Calculated properties

HSE06+D3 run on cubic IrCr3 (space group No. 223) (remark: in its own antiferromagnetic order) finished: net magnetic moment = 0.0 μB per atom